Calculated properties

1. Fe1 Mn1 Pt1 Ti1 [Pmmm]: r2SCAN meta-GGA (remark: doubtful) N(E) within ~0.2 eV of E_F 0.552 states/eV per atom, average electron speed at the Fermi level 3.075 10⁵ m/s, spin polarisation near the Fermi level -75.33 %, largest atomic spin magnetic moment 3.624 μB
2. Ca5 Cd1 [C2/m]: GGA-PBEsol incompressibility 20 GPa
3. Al1 Ir4 Nb1 [F-43m]: r2SCAN meta-GGA volume 15.8 Å3/atom
4. Ga1 N1 Zr3 [Cmcm], uniaxial strain ε = +1% along [001]: r2SCAN meta-GGA distance from gallium to the furthest atom in its first coordination sphere 2.982 angstrom, average lateral strain -0.256 %